DFT results

We ran DFT (r2SCAN) on CuAl2 (θ phase) (211) twin boundary with Al on Cu sites (substituting on the most open Cu site, one antisite atom per 0.74 nm²) (remark: not checked against measurements) and found that its segregation energy E_seg (zero: solute substituting in bulk CuAl2, negative: bound) is -0.02 eV.